Calculated properties

cubic La2O3 in Ia-3 by DFT (PBE) (remark: doubtful: it includes the strain energy of another functional's geometry) → E_f -3.43 eV/atom [lab value: La2O3 (A-type hexagonal, P-3m1): formation enthalpy -1793.7 kJ/mol]
NiSi in Pmmn by DFT (PBE) (remark: doubtful: it includes the strain energy of another functional's geometry) → E_f -0.44 eV/atom [lab value: NiSi (Pnma): formation enthalpy -20.6 kcal/mol (298 K)]
PbSiC2 in P3m1 by PBE+D3(BJ) (remark: doubtful: it includes the strain energy of another functional's geometry) → E_f 0.88 eV/atom
W3Si2Ge4 in Fmm2 by r2SCAN meta-GGA (remark: doubtful: it includes the strain energy of another functional's geometry) → E_f 0.01 eV/atom
Ge₂NbScTe₈ in Cm by DFT-LDA (remark: doubtful: it includes the strain energy of another functional's geometry) → E_f -0.38 eV/atom
ordered Sn₂Si₀.₅Ge₀.₅C₂ in I-4 by r2SCAN meta-GGA (remark: doubtful: it includes the strain energy of another functional's geometry) → E_f 0.57 eV/atom
RhSb₂Se₈ in P-1 by PET-OMAD-S (machine-learned potential) → E_f -0.15 eV/atom
P₄Sr₃ in Fdd2 by rSCAN (remark: doubtful: it includes the strain energy of another functional's geometry) → E_f -1.13 eV/atom